DFT results

| formula | space group | system | functional | remark | surface formation energy [J/m^2] |
|---|---|---|---|---|---|
| (100) Al4Cu3 surface | C2/m | 4.4-Å-thick slab | EAM (force field) | - | 1.18 |
| (100) PtSrGe3 surface | I4mm | 4.5-Å-thick slab | DFT (PBEsol) | - | 0.89 |
| (10-10) trigonal ZrLi2F6 surface | - | 12.9-Å-thick slab | PET-MAD-S 1.6+D3(BJ) (machine-learned potential) | - | 0.50 |
| (11-20) Ni2PtCo2 surface | R3m | 7.7-Å-thick slab | DFT (PBEsol) | - | 2.40 |
| (100) TaTiO4 surface | I-4m2 | 5.9-Å-thick slab | DFT (PBE) | - | 0.76 |
| (100) tetragonal ZrOS surface | P4/nmm | 9.0-Å-thick slab | SevenNet-0+D3(BJ) (machine-learned potential) | - | 1.38 |
| In2GaAlN4 | Cm | (010) surface, 8.4 Å film | AM05 | doubtful: it includes the strain energy of another functional's geometry | 1.54 |
| (110) zircon-type LuPO4 surface | I4_1/amd | 4.8-Å-thick slab | DFT (PBE) | doubtful: it includes the strain energy of another functional's geometry | 0.84 |